| Formula | Symmetry | System | Method | Remark | Result |
|---|---|---|---|---|---|
| NiSi$_2$ | No. 225 | freestanding 3.05-nm-thick (110)-oriented thin film, 16 ML, T = 300 K, I ∥ [1$\bar{1}$0] | RPBE on rescaled r²SCAN geometries | not checked against measurements | width-normalized ballistic conductance 17.7 G₀/nm; Sharvin conductance per unit cross section G$_{Sh}$/A 0.442 ×10¹⁵ S/m²; ballistic G/A as a fraction of the bulk value 0.742; σ/σ$_{bulk}$ (same constant τ) 0.641 |
| H_i point defect near the interface of a-Al$_2$O$_3$ on a-InGaZnO$_4$ | - | site in a-InGaZnO$_4$ at 0.8 Å from interface no. 1, bound to 1 O in the +1 state and to 1 Ga plus 1 Zn in the -1 state | TASK | one site in one model; one charge is only metastable; the same calculation in HSE06 missed its lab check | E(+1/-1) − E$_V$, with E$_V$ of amorphous InGaZnO$_4$ 3.30 eV |
| gas-phase electron-impact dissociative ionization e + SnF$_2$Cl → SnFCl⁺ + F + 2e | - | - | ωB97M-V//ωB97X-D3(BJ) | not checked against measurements | thermochemical threshold E$_{th}$(0 K) 13.16 eV |
| loss of one H atom from adsorbed N$_2$H$_4$ to the Ni(111) surface, leaving NH$_2$NH* and H* | - | - | r²SCAN+rVV10//rev-vdW-DF2 | the same calculation in rev-vdW-DF2 missed its lab check | forward activation barrier from the adsorbed reactant 1.00 eV; apparent activation barrier, referenced to the gas-phase reactant -0.46 eV |
| Re atom dissolved interstitially in amorphous W$_2$N | - | starting positions at the largest voids, after relaxation, mean over sites | PBEsol on r²SCAN geometries | the same calculation in r2SCAN missed its lab check; a learned potential made the glass; the glass settled further at some sites; single hops understate the barrier to diffusion | minimum single-hop barrier 1.82 eV; dissolution energy at the saddle point of the lowest-barrier hop, relative to bulk Re 2.56 eV |
| cubic In$_2$O$_3$ | - | phosphorus at the oxygen position, spin magnetic moments of 1 and 0 μB in charge states +4 and +3, respectively | HSE06 | it has rearranged away from the named sites; one charge is never the lowest (negative U); one vibration describes it poorly; such values missed their lab check | Huang-Rhys parameter for charge state +4, from the relaxed geometry of charge state +3 48; effective harmonic phonon energy of the q = +4 potential energy curve in the +4/+3 configuration coordinate diagram 20 meV; Huang-Rhys parameter for charge state +3, from the relaxed geometry of charge state +4 42; effective harmonic phonon energy of the q = +3 potential energy curve in the +4/+3 configuration coordinate diagram 14 meV; luminescence band width at 0 K for capture of an electron by the defect with charge +4 0.31 eV |
| tetragonal polymorph of Hf$_{0.25}$Zr$_{0.75}$O$_2$ (P42/nmc) with germanium replacing 6.25% of the host cations | - | no applied stress, one SQS realization with cell contents Zr$_{23}$Hf$_7$Ge$_2$O$_{64}$ | r²SCAN+rVV10 | not checked against measurements | minimum pseudocubic lattice parameter 5.062 angstrom; intermediate axis length of the pseudocubic unit cell 5.065 angstrom; longest pseudocubic axis 5.202 angstrom |
| amorphous HfO2 with 6.7 OH per nm², after adsorbing 6.7 HF per nm² | - | 1.20 nm² cell | r²SCAN+rVV10 | a rebuilt layer, which a real surface needn't reach; one patch of a glass that a learned potential made | ⟨q$_{Bader}$⟩ before modification, lifted surface O bonded to 1 added H -1.28 e; mean Bader charge on the modified surface, lifted O bonded to 1 added H -1.22 e |
| amorphous In-Ga-Zn oxide (In:Ga:Zn = 4:2:3) | - | O atom (of a hydroxyl; neighbours In at 2.08 Å (which has 5 O), In at 2.10 Å (6 O); H at 1.013 Å; 1.01 Å from the defect) at interstitial H (charge -1; as a hydroxyl; nearest metals In at 2.6 Å, In at 2.7 Å, In at 2.8 Å, In at 2.8 Å and Zn at 3.1 Å) | r2SCAN | such values missed their lab check; a learned potential made the glass; it may ionize in a larger cell; metals trap two of the electrons, and in HSE06 such forms are almost never as stable as charge +1; includes a lasting rearrangement of the glass | ¹⁷O NMR quadrupolar coupling parameter C_Q 5.80 MHz; electric field gradient asymmetry parameter 0.42 |
| cubic Laves phase Al$_2$Lu | - | - | r²SCAN + spin-orbit coupling + Boltzmann transport | the same calculation in r2SCAN missed its lab check | electron mean free path λ at 295 K, from the ρλ product and the phonon-limited resistivity 6.82 nm; current-weighted mean electron scattering length λ$_{mfp}$ at 295 K 8.00 nm |
| pristine ruthenium (0001) surface | - | one impact of a neutral 25 eV H atom, normal impact on a slab at 0 K, aimed 0.1 Å away from the topmost Ru, with a top Ru atom 0.10 Å off the incident axis and another Ru, 2.0 Å deep, 1.48 Å off it, taken when the force acting on the projectile is strongest | r²SCAN molecular dynamics | the pseudopotentials make the closest collision's repulsion too high; one trajectory, not a mean; leaves out the loss to the electrons, which may be larger | force on the bombarding species 148.0 eV/Å; distance between the projectile and the nearest Ru atom 0.77 angstrom; signed depth of the projectile from the uppermost host atom (positive downward) -0.76 angstrom; instantaneous projectile kinetic energy 0.44 eV |
| the reaction Mo(CH3C(O)CHC(CH2)O)(acac)* → Mo(acac)* + CH3C(O)CHC(CH2)O* on Mo(321) | - | acac: acetylacetonate | rev-vdW-DF2 | this method missed its lab check; the barrier may be too low, as DFT didn't follow the whole path | forward activation barrier from the adsorbed reactant 1.71 eV |
| Ni_6 on θ-TaN(0001) terminated by 1 ML NH at the next N sites | - | minimum-energy piled-up or vertical arrangement | PBEsol | the program warned about an electronic state; an idealized termination | minimum intra-cluster Ni-Ni bond length 2.23 angstrom; shortest distance to a surface N atom 1.92 angstrom; q$_B$(cluster) 0.78 e; sum of the Hirshfeld spin moments of the cluster atoms 4.2 Bohr magnetons; cluster–support adhesion energy, E$_{adh}$ (gas-phase cluster fixed in the adsorbed geometry as reference, positive for binding) 3.84 eV |
| trisilylamine adsorbed on Si0.5Ge0.5(100), with OH on each dimer's Si and H on its Ge, on alternate sides of the row | - | undissociated, 0.82 molecules/nm² | r²SCAN+rVV10 | one random arrangement of the alloy | closest-contact distance between adsorbate Si and surface O atoms not bonded to each other 2.87 angstrom; largest change in d(Si–H) from the free to the adsorbed molecule 0.014 angstrom |
| a-InGaZnO$_4$ obtained at a quenching rate of 270 K ps⁻¹ | - | Ga atom (neighbours O at 1.85, 1.91, 1.96 and 2.06 Å; H at 1.67 Å; nearest metal Zn at 3.05 Å; 1.67 Å from the defect) at interstitial H (charge -1; as H on metal; nearest metals Ga at 1.7 Å, In at 2.3 Å, Ga at 2.5 Å, Ga at 2.6 Å and Zn at 3.1 Å) | r²SCAN ΔSCF | not checked against measurements; a learned potential made the glass; usually not the lowest form at this charge; without the cell's charged background, about 0.2 eV higher per unit of positive charge | E$_B$(Ga 2p) − ⟨E$_B$(Ga 2p, defect-free film)⟩ -0.61 eV |
| Pca2₁ ZrO$_2$ with 12.5% Ce on the cation sites | - | (111) epitaxial film, +2% biaxial strain, alloy modeled by one Zr$_{28}$Ce$_4$O$_{64}$ SQS | r²SCAN+rVV10 | - | Ce effective coordination number 6.7; d$_{mean}$(Ce), bond length 2.284 angstrom; Zr effective coordination number 6.6; d$_{mean}$(Zr), bond length 2.157 angstrom; O effective coordination number 3.3; d$_{mean}$(O), bond length 2.169 angstrom |
| amorphous oxide of Ga and Zn in the atomic ratio 5:1 | - | O atom (neighbours Ga at 1.82 Å (which has 4 O), Ga at 1.87 Å (4 O), Zn at 1.93 Å (4 O); 3.18 Å from the defect) at an O vacancy holding two H (charge 0; as two H on metals; the missing O was bonded to 3 Ga; nearest metals Ga at 1.6 Å, Ga at 2.0 Å, Ga at 2.1 Å, Ga at 3.5 Å and Ga at 3.5 Å) | HSE06 on r²SCAN geometries | such values missed their lab check; a learned potential made the glass | ¹⁷O NMR quadrupolar coupling parameter C_Q 6.10 MHz; electric field gradient asymmetry parameter 0.33 |
| Cu3Al | Pmmn | r2SCAN structure, axes a < c < b | HSE06 | - | Sharvin conductance per unit area through the (111) plane 0.991 ×10¹⁵ S/m² |
| the reaction SiH3Cl* → SiH3* + Cl* on Ni-terminated δ-Ni2Si(100) (axes b < a < c) | - | - | harmonic transition-state theory on r²SCAN+rVV10//rev-vdW-DF2 | the same calculation in rev-vdW-DF2 missed its lab check on barriers; the barrier may be too low, as DFT didn't follow the whole path; it probably has a faster way to split | log10(k$_f$/s⁻¹) at 200 °C 6.4; log10(k$_f$/s⁻¹) at 300 °C 7.5; log10(k$_f$/s⁻¹) at 400 °C 8.3; log10 of the reverse rate constant in s⁻¹ at 300 °C, per site at unit coverages 1.6; log10 of the probability of reaction per surface impingement from the gas at 300 °C 0.0 |
| amorphous SiO$_2$ surface carrying 4.1 × 10¹⁴ OH/cm² | - | band of the torsion of OH bonded to Si (mixed with the C-C stretch of CH3 bonded to C; the higher in wavenumber of 2 such; one mode per cell) at the reacting site after the step O-H* + Hf(NEtMe)4 → O-Hf(NEtMe)3* + HNEtMe, 1.5 nm² surface cell | rev-vdW-DF2 | such values missed their lab check in r2SCAN+rVV10; one small patch, and a learned potential made the glass; the product may have lower forms | harmonic vibrational frequency 1026 cm⁻¹ |
| H$_2$O adsorbed on the bare (110) facet of Nb | - | undissociated, 0.81 molecules/nm² | vdW-DF2 | the same calculation in r2SCAN+rVV10 missed its lab check; at best metastable, as a reacted form is lower in r2SCAN+rVV10 | E$_{slab}$+ads − E$_{slab}$ − E$_{ads}$,free -0.52 eV |
| amorphous oxide of In and Ga in the atomic ratio 3:1 | - | O atom (bonded to 2 In and 1 Ga; to 1 In and 2 Ga without the defect; 2.77 Å from the defect) at an O vacancy holding one H (charge -1; as H on metal; the missing O was bonded to 3 In and 1 Ga; nearest metals In at 2.1 Å, Ga at 2.2 Å, In at 2.5 Å, In at 2.7 Å and In at 3.7 Å) | r2SCAN | not checked against measurements; a learned potential made the glass; it may ionize in a larger cell; metals trap two of the electrons, and in HSE06 such forms are almost never as stable as charge +1; without the cell's charged background, about 0.2 eV higher per unit of positive charge; with the core hole its sign may differ | O 1s binding energy shift in the initial-state approximation, relative to the O mean in the pristine film 0.05 eV; O 1s BE shift (initial state only, same atom, defective minus pristine) -0.56 eV |
| gas-phase dissociative electron attachment e⁻ + Ti(SiH3)(OMe)3 → Ti(OMe)3 + SiH3⁻ | - | - | PBE0-D3(BJ)//ωB97X-D3(BJ) | not checked against measurements | thermochemical threshold E$_{th}$(0 K) 0.68 eV |
| H_i near the interfaces of HfO$_2$ with a SiO$_2$ interlayer on Si(110) | - | 1.7 Å into the amorphous SiO2 from interface 4, the lower (110) face of Si against SiO2, bonded to 1 O at charge +1, bonded to 2 Hf at charge -1, Fermi level at the VBM of Si, against H2 molecules | HSE06 | one site in one model; not checked against measurements | ΔH$_f$ (q = +1) 0.39 eV |